First-principles data

the short-circuited Ru(0001)/Pca2_1-Hf0.5Zr0.5O2(111)/Ru(0001) heterostructure (6 cation planes thick, ordered alloy, hcp Ru strained to fit the film, abrupt single-domain model, polarization counted from cubic fluorite, polarized from bottom to top, with one added O atom just above cation plane 1 from the bottom (by its place in the cubic fluorite), one per 45 Å², neutral cell, planes counted from the interface that the polarization points away from) was studied in r²SCAN+rVV10 (remark: not checked against measurements; the defect is spread over several sites), where its layer-projected DOS at the Fermi energy, cation layer 1 equals 0.018 per eV per cation, its layer-projected DOS at the Fermi energy, cation layer 2 equals 0.00096 per eV per cation, its layer-projected DOS at the Fermi energy, cation layer 3 equals 6e-05 per eV per cation, its layer-projected DOS at the Fermi energy, cation layer 4 equals 0.00028 per eV per cation, its layer-projected DOS at the Fermi energy, cation layer 5 equals 0.0054 per eV per cation and its layer-projected DOS at the Fermi energy, cation layer 6 equals 0.11 per eV per cation.